crystal	space group	system	method	remark	result
reaction Cr(CO)₄(PH₃)(g) → Cr(CO)₄(g) + PH₃(g)	-	-	PBE0-D3(BJ)//ωB97X-D3(BJ)	not checked against measurements	bond strength (BDE, 0 K) 1.46 eV
V2N	P-31m	F trapped at a vacancy of V, F next to 3 V and 1 N, including the vacancy's formation, F taken from HF with release of H2, removed V referred to the pure element	PBEsol on rescaled r²SCAN geometries	not checked against measurements	energy of solution ΔE_sol (ZPE not included) 3.57 eV; impurity solution energy after r2SCAN zero-point correction 3.51 eV
amorphous In-Ga-Zn oxide (In:Ga:Zn = 4:1:1)	-	O atom (bonded to 3 In at 2.05 to 2.14 Å), defect-free, quenched sample 7	LAK on r²SCAN geometries	such values missed their lab check; a learned potential made the glass; the sign means little, as η is near 1	¹⁷O C_Q -4.21 MHz
cubic tantalum nitride (TaN)	Fm3̄m	freestanding 1.09 nm thick membrane with (110) surface orientation, made, 7-layer slab	RPBE on rescaled r²SCAN geometries	not checked against measurements	excess energy with respect to bulk at 0 K 0.189 eV/atom; effective surface energy γ_eff at 0 K (excess energy per nominal area) 1.53 J/m^2
bare buckled-dimer Ge(100)-p(2×2) surface	-	band of the torsion of CH3 bonded to N (mixed with the skeletal bend at Hf bonded to two Ge and three N; 4 modes per cell) at the reacting site after the step Hf(NMe2)4 → Hf(NMe2)3* + NMe2*, simulation cell of 1.3 nm²	r²SCAN+rVV10	the product may have lower forms	intensity-weighted ⟨ν̃_harm⟩ 328 cm-1; vibrational wavenumber in the harmonic approximation with hydrogen exchanged for deuterium 278 cm-1
tetragonal niobium phosphide (NbP)	I4₁md	NbAs-type crystal, [001] tensile test, cell otherwise free to relax	PBEsol	-	σ_true at 30% tensile strain 36.4 GPa; σ_true at 32.5% tensile strain 37.2 GPa; σ_true at 35% tensile strain 37.3 GPa; σ_true at 37.5% tensile strain 36.6 GPa; σ_true at 40% tensile strain 30.8 GPa
gaseous Ge(SH)2	-	name: bis(sulfanyl)germanium	G0W0@ωB97X-D3(BJ)//ωB97X-D3(BJ)	-	binding energy of occupied level 7 counted down from the HOMO, degenerate levels counted once 16.5 eV
amorphous Si₃N₄ substrate covered with NH₂ at 4.3 per nm² and NH at 4.3 per nm²	-	etch step (*N)2(*NH)Si(OH) + H2O(g) → (*N)2Si(OH)2···*NH2 (H2O adding across the Si-N back bond (to *NH)), at the reacting Si, whose initial neighbours O, N, N and N sit at 1.64, 1.71, 1.79 and 1.86 Å, lateral cell area 1.16 nm²	r²SCAN+rVV10	one patch of a glass that a learned potential made; one site of one small amorphous model; other bonds change too; the surface is metastable, as it has a lower form	computed gap between the highest occupied and lowest unoccupied levels of the thin slab at the TS, including surface states 3.86 eV
Si2N2O	Cmc21	Mn on Si's site, charge -1, spin 2, about C1 symmetry, nucleus: Si with 1 O at 1.64 Å and 3 N at 1.68 to 1.74 Å, 3.16 Å from the atom with the most spin	r²SCAN on HSE06 geometries	-	N↑ − N↓ in the atom's Voronoi cell 0.011 electrons
clean (110) surface of molybdenum	-	C atom (bonded to H, 2 C and Co; one of 3 alike) of intact adsorbed CoCp2, θ = 0.89 nm⁻²	r²SCAN on r²SCAN+rVV10 geometries	partly dissociated, with a bond stretched by over 18%	net Bader charge of the carbon atom in the ground state -0.18 e; Bader charge of C with the core hole (hole charge included) -1.17 e; ΔN_Bader of the adsorbate (core-hole state minus ground state, overestimates charge transfer) 0.89; range of initial-state C 1s core-level shifts among like atoms (max − min) 0.12 eV
rutile germanium dioxide	-	N(O)–N(O) center, charge -1, spin 1/2, about C1 symmetry, nucleus: O with 3 Ge at 1.87 to 1.93 Å, 2.68 Å from the atom with the most spin	HSE06	-	a_iso(¹⁷O) -7.34 MHz; ¹⁷O anisotropic hfi parameter (A∥ − a)/2 -3.44 MHz; ¹⁷O quadrupolar coupling constant CQ 7.79 MHz; asymmetry parameter η 0.02; N↑ − N↓ in the atom's Voronoi cell 0.018 electrons; integrated s spin density inside the atomic PAW sphere 0.001 electrons
hexagonal tungsten carbide (WC)	P6̄m2	freestanding 1.28 nm thick membrane with (0001) surface orientation, made, thickness 9 atomic layers, two W-terminated surfaces, plus an ordered top-side N adlayer, areal density 6.8 at./nm²	r²SCAN	not checked against measurements	[E(slab + n N) − E(slab) − (n/2) E(N₂)]/n without ZPE -1.86 eV